r²SCAN predicts that the point defect V_Zn⁰ in chalcopyrite ZnGeP2 (space group I-42d) has a change in net spin moment caused by a single vacancy of 0.00 Bohr magnetons.

r²SCAN gives the point defect V_O⁰ in Ti2ZrO (space group Cc) a change in net spin moment caused by a single vacancy of 0.00 Bohr magnetons.

r²SCAN+rVV10 gives the point defect V_Cd⁰ in CdMg2Te3 (space group Cc) a change in net spin moment caused by a single vacancy of 0.00 Bohr magnetons.

r²SCAN predicts that the point defect V_Mg⁰ in gamma-Mg2GeO4 has a change in net spin moment caused by a single vacancy of 2 Bohr magnetons.

r²SCAN gives the point defect V_Bi⁰ in BiBO3 (space group P2_1/c) a change in net spin moment caused by a single vacancy of 1 Bohr magnetons.

r²SCAN+U gives the point defect v_V⁰ in VSbO5 (space group C2/c) a change in net spin moment caused by a single vacancy of 1 Bohr magnetons.

r²SCAN+rVV10 gives the point defect v_O⁰ in gurimite (V2Ba3O8) a change in net spin moment caused by a single vacancy of 0.00 Bohr magnetons.

r²SCAN gives the point defect V_Ag⁰ in BeAg2GeS4 (space group I-4) a change in net spin moment caused by a single vacancy of 0.00 Bohr magnetons.

r²SCAN gives a neutral O vacancy in TiVO3 (space group R3c) a change in net spin moment caused by a single vacancy of 0.00 Bohr magnetons.

r²SCAN+rVV10 gives the point defect V_Se⁰ in Cd3MgSe4 (space group P-43m) a change in net spin moment caused by a single vacancy of 0.00 Bohr magnetons.

r²SCAN gives the point defect V_N⁰ in GaBa2N (space group Pnma) a change in net spin moment caused by a single vacancy of 0.00 Bohr magnetons.

r²SCAN gives a neutral Ga vacancy in beta-Ga2O3 (space group C2/m) a change in net spin moment caused by a single vacancy of 1 Bohr magnetons.

r²SCAN+rVV10 predicts that the point defect V_Bi⁰ in FeBiSr2S5 (space group Pnma) has a change in net spin moment caused by a single vacancy of 1 Bohr magnetons.

r²SCAN predicts that a neutral Sn vacancy in MgRuSn2 (space group Cmcm) has a change in net spin moment caused by a single vacancy of -0.59 Bohr magnetons.

r²SCAN predicts that the point defect V_Cu⁰ in CuLaS3 (space group P2_1) has a change in net spin moment caused by a single vacancy of 0.00 Bohr magnetons.

r²SCAN predicts that the point defect V_Sn⁰ in Sn3AuCa3 (space group C2/m) has a change in net spin moment caused by a single vacancy of 0.00 Bohr magnetons.

r²SCAN gives the point defect v_Ta⁰ in VTaI6 (space group R3) a change in net spin moment caused by a single vacancy of -5 Bohr magnetons.

r²SCAN+U predicts that the point defect V_Mn⁰ in MgMnTiP3O12 (space group Cc) has a change in net spin moment caused by a single vacancy of -7 Bohr magnetons.

r²SCAN gives the point defect V_Ca⁰ in Sn5Pt3Ca2 (space group Pnma) a change in net spin moment caused by a single vacancy of 0.00 Bohr magnetons.

r²SCAN+rVV10 gives the point defect V_Se⁰ in Rh2PdSe4 (space group Fd-3m) a change in net spin moment caused by a single vacancy of 0.00 Bohr magnetons.

r²SCAN predicts that the point defect V_O⁰ in Ga4In2O9 (space group C2/m) has a change in net spin moment caused by a single vacancy of 0.00 Bohr magnetons.

r²SCAN predicts that a neutral Cu vacancy in Sm2Pd5Cu5 (space group Pmmm) (remark: 4f moments left out) has a change in net spin moment caused by a single vacancy of 0.00 Bohr magnetons.

r²SCAN+rVV10 gives the point defect V_Ag⁰ in Ag2GeSeS2 (space group Cmc2_1) a change in net spin moment caused by a single vacancy of 0.00 Bohr magnetons.

r²SCAN+rVV10 predicts that a neutral O vacancy in Co6C13O12S2 (space group Cc) has a change in net spin moment caused by a single vacancy of 0.00 Bohr magnetons.

r²SCAN gives a neutral Al vacancy in B2 RhAl (space group Pm-3m) a change in net spin moment caused by a single vacancy of 0.00 Bohr magnetons.

r²SCAN predicts that the point defect V_N⁰ in Al2Mo3N (space group P4_132) has a change in net spin moment caused by a single vacancy of 0.00 Bohr magnetons.

r²SCAN gives the point defect V_O⁰ in Sn2Sr3O7 (space group Cmcm) a change in net spin moment caused by a single vacancy of 0.00 Bohr magnetons.

r²SCAN gives a neutral Ta vacancy in TaWN (space group P4/nmm) a change in net spin moment caused by a single vacancy of 0.00 Bohr magnetons.

r²SCAN predicts that a neutral O vacancy in Ca3Si2O6(OH)2·2H2O (space group Cc) has a change in net spin moment caused by a single vacancy of 0.00 Bohr magnetons.

r²SCAN+rVV10 predicts that a neutral Te vacancy in Bi2GeTe4 (space group R-3m) has a change in net spin moment caused by a single vacancy of 0.00 Bohr magnetons.

r²SCAN gives the point defect V_S⁰ in BeCu2GeS4 (space group I-4) a change in net spin moment caused by a single vacancy of 0.00 Bohr magnetons.

r²SCAN+rVV10 gives the point defect V_Mo⁰ in MoSeS (space group P-3m1) a change in net spin moment caused by a single vacancy of 0.00 Bohr magnetons.